ZrRuSb (F-43m) was studied in r2SCAN, from the Fermi surface, where its directionally averaged Drude plasma energy equals 4.12 eV.